First-principles data

When Ga_Sn in hexagonal Ni3Sn (1/6 substitution) is calculated with r²SCAN, the substitution energy E_sub is -0.4 eV.